{"formula": "In₂Ca₆O", "sg": "#225", "xc": "PBEsol+D3(BJ)", "remark": "doubtful: it includes the strain energy of another functional's geometry", "E_f [eV/atom]": -1.0}
{"formula": "La2SiO5", "sg": "C2/c", "case": "-1.5% biaxial strain in the (001) plane", "xc": "r2SCAN", "average electron effective mass [mₑ]": 0.81}
{"formula": "Cs₂HI", "sg": "#127", "case": "(001) biaxial strain, ε = +0.5%", "xc": "PET-OMAD-S+D3(BJ) (machine-learned potential)", "V/N [Å^3/atom]": 38}
{"formula": "AgGaS2", "sg": "R3m", "case": "on the lattice of AgAlS2", "measured": "unstrained AgGaS2 (chalcopyrite, I-42d): band gap 2.68 eV", "xc": "HSEsol", "computed minimum direct band gap [eV]": 1.714, "directionally averaged hole effective mass (harmonic mean) [mₑ]": 0.545, "median optical transition energy [eV]": 5.929}